Calculated properties

MgO (space group Fm-3m), S on O's site, charge +3, spin 1/2, about C1 symmetry, nucleus: S with 1 O at 1.69 Å and 6 Mg at 2.20 to 2.74 Å, part of the defect and with the most spin | PBEsol on HSE06 geometries (remark: this charge is never the stable one; the sign means little, as η is near 1) | quadrupole coupling eQVzz/h of ³³S: -50.5 MHz
gas-phase reaction CoF2 + H2 → CoHF + HF | transition-state theory on CCSD(T)//PBE0-D3(BJ) (remark: not checked against measurements; the saddle lies below the separated products; the program warned about an electronic state; oxidative addition wasn't searched) | log10 of the rate per molecule in s⁻¹ under 100 Pa of the co-reactant (200 °C): -5.2 | log10 of the rate per molecule in s⁻¹ under 100 Pa of the co-reactant (300 °C): -3.4 | log10 of the rate per molecule in s⁻¹ under 100 Pa of the co-reactant (400 °C): -2.2
the reactant complex of the gas-phase ligand exchange InHF2 + BH3 → InH2F + BH2F, singlet | PW6B95-D3(BJ)//ωB97X-D3(BJ) (remark: not checked against measurements) | enthalpy at 298 K relative to the separated reactants: -93.3 kJ/mol
gas-phase ion-pair formation e⁻ + Sn(tBu)(NMe2)3 → Sn(tBu)(NMe2)2⁻ + NMe2⁺ (rearranged) + e⁻ | r²SCAN-D4//ωB97X-D3(BJ) (remark: not checked against measurements) | thermochemical threshold energy at 0 K: 6.14 eV
amorphous Ga2O3, O atom (bonded to 3 Ga; 2.88 Å from the defect) at an O vacancy holding one H (charge -1; as H on metal; the missing O was bonded to 3 Ga; nearest metals Ga at 1.9 Å, Ga at 2.0 Å, Ga at 2.2 Å, Ga at 3.0 Å and Ga at 3.2 Å) | HSE06 on r²SCAN geometries (remark: such values missed their lab check; a learned potential made the glass; metals trap two of the electrons) | quadrupole coupling C_Q of ¹⁷O: 5.51 MHz
rutile polymorph of TiO$_2$, film orientation: (111), biaxial strain: 0%, SG: I212121, axes: ideal rutile cell, a ≤ b | PBEsol (remark: the same calculation in r2SCAN+rVV10 missed its lab check; its symmetry isn't settled; r2SCAN+rVV10 missed a lab check of how strain shifts anatase's soft mode; undoped rutile TiO2 comes out much too soft) | soft-mode share of the ionic permittivity along a: 0.93 | soft-mode share of the ionic permittivity along b: 0.93
LaCl3(10-10), ligand transfer Cl* + Sn(acac)2 → acac* + SnCl(acac), which hands acac to a top La atom (originally bonded to 8 Cl), 1.96 nm² cell | rev-vdW-DF2//r²SCAN+rVV10 (remark: r2SCAN+rVV10 missed its lab check on barriers; a more strongly bound state lies off this path) | overall barrier (largest rise from any state to a later one, desorption included): 0.80 eV
water-induced Ge–O bond scission in aqueous Ge(OH)$_3$-OGe(OH)$_3$ (a molecular model of GeO$_2$), associative route in pure H₂O, 6 explicit waters in addition to the reactants | r²SCAN-D4/SMD//B3LYP-D4 (remark: this method missed its lab check) | Gibbs energy of the reactant complex relative to the separated reactants (25 °C): -9.9 kJ/mol | Gibbs energy of the first transition state relative to the separated reactants (Ge-O forms, 25 °C): 6.6 kJ/mol | Gibbs energy of the first intermediate relative to the separated reactants (adduct, 25 °C): 2.5 kJ/mol | Gibbs energy of the second intermediate relative to the separated reactants (adduct, 25 °C): 20.2 kJ/mol | Gibbs energy of the third intermediate relative to the separated reactants (adduct, 25 °C): 16.0 kJ/mol | Gibbs energy of the fourth transition state relative to the separated reactants (Ge-O breaks, 25 °C): 17.9 kJ/mol